Computed values

Compound; Case; Method; Remark; Energy of the equally strained crystal that it was cut from relative to the bulk monoclinic (P21/c) phase without strain [meV per cation]
free-standing (101) slab of polar orthorhombic (Pca21) HfO2 with 8 cation layers; polar axis: c, biaxial strain: +1.5%, adsorbates: none; one-shot HSE06 on r2SCAN+rVV10 orbitals and geometries; not checked against measurements; 87.4